DFT results

Si (space group Fd-3m, cubic), cleavage along the (110) plane, cut across the 1.92 Å interlayer gap | r2SCAN meta-GGA (remark: on a k-mesh that may miss the band edges) | calculated bandgap at a rigid opening displacement of 1.05 Å: 0.18 eV | calculated bandgap at a rigid opening displacement of 1.4 Å: 0.00 eV | calculated bandgap at a rigid opening displacement of 1.9 Å: 0.00 eV | calculated bandgap at a rigid opening displacement of 2.6 Å: 0.00 eV | calculated bandgap at a rigid opening displacement of 3.6 Å: 0.00 eV